First-principles data

formula & space group & theory & result \\
\hline
Rh3P3I5Cl & P31m & vdW-DF2 & frequency of the lowest Γ-point optical mode (negative values denote imaginary frequencies) 40.14 cm-1 \\
Fr4ZnP2 & R-3m & HISS+SOC & volume 44.7 Å^3/atom \\
CuGa2AsS2 & I-4m2 & PET-MAD-S 1.6+D3(BJ) (machine-learned potential) & formation enthalpy -0.62 eV per atom \\
HfTi2SSe5 & P3m1 & r²SCAN+D3(BJ) & D_calc 5.743 g/cm^3; avg. NN distance rNN 2.560 Å; unit-cell edge length a 3.593 Å; c lattice constant 18.14 Å; mean distance between the titanium site and the 6 closest atoms 2.559 Å \\